monoclinic Se₂S in #5, arsenic on the sulfur site (As_{S}) / HSE06 hybrid DFT / (0/−1) CTL above the VBM 0.92 eV / (0/−1) CTL below the CBM 1.12 eV
CdP2 in I4122, Se on P's site, in the growth that favours it most / r2SCAN with HSE06 band edges / formation energy (EF = Eg/2) 1.25 eV
orthorhombic BaSiN₂(021) in #64, SiN₂ termination above Ba, from the bulk band edges / r2SCAN meta-GGA / VBM depth below vacuum 3.9 eV
Ga4Sb3As in P-43m / r2SCAN+rVV10 with HSE06 band edges / Fermi-level limit for hole doping measured upward from the top of the valence band -0.93 eV / n-type pinning energy below the conduction band minimum -0.59 eV
rhombohedral Fe₃Ni(112̄0) in #166, 2 Fe termination above FeNi / r2SCAN meta-GGA / vacuum work function 4.8 eV
rock-salt SrS in Fm-3m, self-trapped hole / r2SCAN+rVV10 (remark: no self-trapped carrier was found) / trapping energy 0.00 eV
trigonal BiB₂O₄F in #145, lead on the bismuth site (Pb_{Bi}) / r2SCAN with HSE06 band edges / unpaired electron count at charge +1 0.00 / unpaired electron count at charge 0 1 / unpaired electron count at charge -1 0.00
beta-silicon nitride, gallium on the silicon site (Ga_{Si}) / r2SCAN with HSE06 band edges (remark: further charges may be stable) / no-phonon line energy for electron trapping by the defect in charge state 0 4.87 eV / E_rel (e⁻ capture at q = 0) 0.68 eV / average phonon energy ⟨ħω⟩ for electron trapping at a defect of charge 0 90 meV / lower bound on the electron–phonon coupling strength (Huang–Rhys S) for electron capture at defect charge 0 7.5 / classical energy barrier to non-radiative electron capture by the defect in charge state 0 6.51 eV / luminescence peak if a centre of charge 0 captures an electron radiatively 4.20 eV